DFT results

[PBEsol on r2SCAN geometries] TiSi (Pnma, #62), Al_{Ti} center (remark: not checked against measurements): solution energy (against bulk Al and bulk Ti) = 2.76 eV
[r2SCAN meta-GGA] Ga-Zn-O in the amorphous phase (Ga:Zn at. ratio 2:1), O atom (bonded to 1 Ga and 2 Zn; 2.25 Å from the defect) at an O vacancy (charge +2; the missing O was bonded to 2 Ga and 2 Zn; nearest metals Ga at 2.1 Å, Zn at 2.2 Å, Ga at 2.4 Å, Ga at 3.5 Å and Zn at 3.5 Å) (remark: such values missed their lab check; a learned potential made the glass; includes a lasting rearrangement of the glass): quadrupole coupling C_Q of ¹⁷O = 6.46 MHz, field-gradient asymmetry η = 0.33
[r2SCAN meta-GGA] rhombohedral InGaZnO4 (R3m) with B substituting for 11.1% of the In (1.4×10²¹ dopants per cm³), crystal with Ga and Zn in separate layers, periodic array of neutral dopants, at the undoped r2SCAN lattice, lowest competing form, site symmetry 1 (remark: not checked against measurements): energy relative to the preferred form with site symmetry m = 0.17 eV, mean nearest-neighbor distance of B = 2.285 Å, shortest nearest-neighbor distance of B = 1.390 Å, longest nearest-neighbor distance of B = 3.199 Å, displacement of B from the lattice site = 1.12 Å
[PBEsol on HSE06 geometries] c-Si, (Mn_{i} + Au_{Si}) complex, charge 0, spin 2, about Cs symmetry, nucleus: Si with 4 Si at 2.35 to 2.42 Å and 1 Mn at 2.77 Å, 2.77 Å from the atom with the most spin (remark: sensitive to the k-mesh): net spin on the atom (in its Voronoi cell) = 0.036 electrons
[LAK on r2SCAN geometries] In-Zn-O in the amorphous phase (In:Zn at. ratio 5:1), In atom (neighbours O at 2.02, 2.05, 2.10 and 2.13 Å; H at 2.25 Å; nearest metal Zn at 2.97 Å; 2.25 Å from the defect) at an O vacancy with one H 2.5 Å away (charge 0; as H on metal; the missing O was bonded to 3 In and 1 Zn; the metals nearest to the vacant site are In at 2.0 Å, In at 2.4 Å, In at 2.5 Å, In at 2.5 Å and Zn at 3.7 Å) (remark: a learned potential made the glass; it may ionize in a larger cell; this form is never the stable one in HSE06): net s spin on the atom (in its PAW sphere) = 0.001 electrons, net p spin on the atom (in its PAW sphere) = 0.001 electrons, net d spin on the atom (in its PAW sphere) = 0.003 electrons
[HSE06 (partly with r2SCAN force constants) + T-matrix and Boltzmann transport] cubic diamond (C), Ar_{i} center, with 1 × 10²⁰ cm⁻³ of charge-neutral defects (remark: the same calculation in r2SCAN missed its lab check; from a small supercell, whose images affect the defect strongly): lattice thermal conductivity at 300 K (with only the defect's force-constant change, as if it had no mass) = 1030 W/(m K)
[RPBE on r2SCAN+rVV10 geometries] a shorted capacitor of polar (Pca21) ZrO2 (001) between Ti-ended TiN(111) electrodes, 8 cation planes thick, rock-salt TiN strained to fit the film, abrupt single-domain model, polarization counted from cubic fluorite, with 1/2 H added for each outermost cation at its top interface (remark: not checked against measurements): energy difference between the polarities (polarized up minus down) = -0.13 J/m²
[ωB97X-V] transition state of the gas-phase ligand metathesis of WF6 with In(CH3)3 yielding W(CH3)F5 and In(CH3)2F, singlet PES: W-F distance (breaking bond) = 1.91 Å, W-F Mayer bond order (breaking bond) = 0.82, In-C distance (breaking bond) = 2.24 Å, In-C Mayer bond order (breaking bond) = 0.72, W-C distance (forming bond) = 2.94 Å, W-C Mayer bond order (forming bond) = 0.34